First-principles data

With r2SCAN, we obtain for KMn(CN)$_3$ in P2$_1$/c a mean Bader basin volume (K) of 21.5 Å³, a mean Bader basin volume (Mn) of 8.8 Å³, a mean Bader basin volume (C) of 11.2 Å³ and a mean Bader basin volume (N) of 20.2 Å³.
With r2SCAN, we obtain for CoRhAl$_2$ in P4/mmm a mean Bader basin volume (Co) of 17.9 Å³, a mean Bader basin volume (Rh) of 21.2 Å³ and a mean Bader basin volume (Al) of 5.1 Å³.